Simulation summary

At the r²SCAN level, AgCuZnSnTe<sub>4</sub> in Ama2 shows a ΔH<sub>f</sub> of -0.24 eV atom⁻¹.
According to r²SCAN, LaLu<sub>5</sub>IrTe<sub>2</sub> (lanthanum lutetium iridium telluride) in Amm2 has a ΔH<sub>f</sub> of -0.86 eV atom⁻¹.
At the RPA@r2SCAN level, W<sub>2</sub>ZnC (tungsten zinc carbide) in R-3m shows a ΔH<sub>f</sub> of 0.19 eV atom⁻¹.
At the r²SCAN level, SrNi2P2 in I4/mmm shows a ΔH<sub>f</sub> of -0.87 eV atom⁻¹.
At the r²SCAN level, SnGe<sub>5</sub>Se<sub>5</sub>Te in P3m1 shows a ΔH<sub>f</sub> of -0.18 eV atom⁻¹.
According to PET-MAD-S 1.6 (machine-learned potential), Li<sub>2</sub>Ga<sub>2</sub>Se<sub>3</sub>S in Fmm2 has a ΔH<sub>f</sub> of -0.94 eV atom⁻¹.
At the PBEsol level, Mg<sub>8</sub>TiSi<sub>3</sub>O<sub>16</sub> in Pm shows a ΔH<sub>f</sub> of -2.93 eV atom⁻¹.
According to SevenNet-l3i5 (machine-learned potential), Ni<sub>3</sub>Ge<sub>4</sub> (nickel germanide) in R-3m has a ΔH<sub>f</sub> of -0.23 eV atom⁻¹.
At the r²SCAN level, Co<sub>3</sub>Ir<sub>4</sub> intermetallic in I4/mmm (remark: doubtful: it includes the strain energy of another functional's geometry) shows a ΔH<sub>f</sub> of 0.06 eV atom⁻¹.
At the PBEsol level, Ru<sub>2</sub>CuNiAl<sub>4</sub> intermetallic in P4mm shows a ΔH<sub>f</sub> of -0.57 eV atom⁻¹.
At the MACE-MPA-0 (machine-learned potential) level, Hf<sub>6</sub>GaAs<sub>2</sub> (hafnium gallium arsenide) in P3 shows a ΔH<sub>f</sub> of -0.65 eV atom⁻¹.
At the HSE06 level, LuNbO<sub>4</sub> (lutetium niobium oxide) in I4<sub>1</sub>/amd (remark: doubtful: it includes the strain energy of another functional's geometry) shows a ΔH<sub>f</sub> of -3.21 eV atom⁻¹.
According to HSE06, MnCoPd2Cu8 in I4mm (remark: doubtful: it includes the strain energy of another functional's geometry) has a ΔH<sub>f</sub> of -0.10 eV atom⁻¹.
According to RPA@r2SCAN, H<sub>2</sub>TaNbO<sub>6</sub> in R3 has a ΔH<sub>f</sub> of -2.00 eV atom⁻¹.
According to PBEsol, Co<sub>2</sub>PtCu<sub>2</sub> intermetallic in R-3m has a ΔH<sub>f</sub> of 0.10 eV atom⁻¹.
According to GAM, Co6Pt2FeNi in Amm2 (remark: doubtful: it includes the strain energy of another functional's geometry) has a ΔH<sub>f</sub> of 0.05 eV atom⁻¹.